Crystal  Space group  System  Theory  E(ε) − E(0) [meV atom⁻¹]  Average in-plane normal stress (+ tensile, − compressive) [GPa]
Pb1 Si1 Sn2  Pmm2, no. 25  -1.5% biaxial strain in the (001) plane  LAK  3.488  -1.089